{"compound": "C6H2O2F4", "space_group": "P21/c", "method": "r²SCAN+rVV10 shifted to the HSE06 gap", "RI (long-wavelength limit)": 1.68, "ion-clamped dielectric constant": 2.84, "real part of the complex refractive index at 589 nm": 1.72, "zero-frequency electronic birefringence Δn(0)": 0.292, "double refraction for 589 nm light": 0.320, "νd": 27}
{"compound": "Ca2CrNb2O8", "space_group": "P-1", "method": "r²SCAN+U", "computed Eg (direct) [eV]": 1.71}
{"compound": "Rb3Ag2CaBr9", "space_group": "P-3m1", "method": "r²SCAN+rVV10", "Ag 4d PDOS at EF (states/eV/Ag atom)": 0.56, "Ca 3d PDOS at EF (states/eV/Ca atom)": 0.077, "Br 4p PDOS at EF (states/eV/Br atom)": 0.29}
{"compound": "Pd8Ge2Sb", "space_group": "C2/m", "method": "r²SCAN", "Drude plasma frequency [eV]": 4.68, "Fermi-surface rms average of vF [×10⁵ m/s]": 5.68, "ρλ [×10⁻¹⁶ Ω m²]": 13.9, "lowest plasma frequency ωp [eV]": 3.82, "Drude plasma energy (maximum over directions) [eV]": 5.07, "electrical resistivity times electron mean free path (ρ·λ) for transport along the best axis [×10⁻¹⁶ Ω m²]": 12.4}